Crystal	Space group	Theory	Remark	Theoretical band gap [eV]
CsPrPt2	R-3m	HSE06	4f levels left out	0.33
TiNiPd2	P4/mmm	r2SCAN	-	0.00
Rh2TeBr5	C2/m	an optimally tuned hybrid with spin-orbit coupling	-	2.06
Mn5PtGa3	C2/m	r2SCAN	-	0.00
Li4AuCl5	P-31m	r2SCANh	-	3.60
Tl2BeSnTe4	I-42m	HSE06	-	1.05
CsSr3GeCl3	Pm-3m	HSEsol	-	0.53
NaCo4Se4	Pmm2	r2SCAN	-	0.00
Cs2ZnSnS4	C2	HSE06	-	3.61
BaAgSb	P6_3/mmc	HSE06	-	0.50
cubic CaZrF6	Fm-3m	r2SCAN	-	7.70
YHfRhAs2	R3m	HSE06	-	0.07
TiNbN2	I4_1/amd	r2SCAN	-	0.00
GeSi2H	P-3m1	HSE06	-	1.20
PbLa4I5	C2/m	PBE	-	0.00
SrCO3	R3m	QSGW	-	9.38